amorphous InGaZnO4, interstitial H (charge 0; with a neutral H atom or a hole on O)
functional: LAK on r2SCAN geometries
remark: not checked against measurements; a learned potential made the glass; such forms are almost never the stable ones; some sites aren't minima in HSE06; most sites ionize in HSE06
SD of the complete ESR hyperfine pattern from In, Ga and H (17-site average): 18.4 mT
narrowest overall EPR linewidth (standard deviation) from In, Ga and H hyperfine interactions across 17 sites: 8.4 mT
largest overall EPR linewidth (standard deviation) from In, Ga and H hyperfine interactions across 17 sites: 24.4 mT
site-to-site scatter (1σ, 17 sites) in the standard deviation of the entire EPR pattern arising from In, Ga and H hyperfine interactions: 3.6 mT